Calculated properties

* amorphous InGaZnO4 of low density (4.75 g/cm³), O atom (neighbours Zn at 2.01 Å (which has 3 O), Ga at 2.03 Å (3 O), In at 2.16 Å (5 O), In at 2.40 Å (6 O); 2.63 Å from the defect) at an O vacancy holding one H (charge -1; as H on metal; the missing O was bonded to 2 Ga and 1 Zn; nearest metals Zn at 1.7 Å, Ga at 1.7 Å, Ga at 2.9 Å, Ga at 3.5 Å and In at 3.8 Å): r2SCAN (remark: such values missed their lab check; a learned potential made the glass; metals trap two of the electrons, and in HSE06 such forms are almost never as stable as charge +1) quadrupole coupling C_Q of ¹⁷O 2.42 MHz, field-gradient asymmetry η 0.08